Simulation summary

* Ba2NpRuO6 (space group Fm-3m): r²SCAN+U magnetic moment per atom 0.1 μ_B/atom
* Ba6AgI5 (space group C2/m): r²SCAN+rVV10 magnetic moment per atom 0.0 μ_B/atom
* Mn3C (space group P6_322): r2SCAN meta-GGA magnetic moment per atom 0.0 μ_B/atom
* TaRuP (space group P-62m): r2SCAN meta-GGA magnetic moment per atom 0.1 μ_B/atom
* LiInCr4S8 (space group F-43m): r2SCAN meta-GGA magnetic moment per atom 0.9 μ_B/atom
* CsAg2SnCl8 (space group P-1): r²SCAN+rVV10 magnetic moment per atom 0.0 μ_B/atom
* Fr2LiCeCl6 (space group Fm-3m): r²SCAN+U magnetic moment per atom 0.1 μ_B/atom
* Ca2Ag3RuO6 (space group C2/m): r2SCAN meta-GGA magnetic moment per atom 0.0 μ_B/atom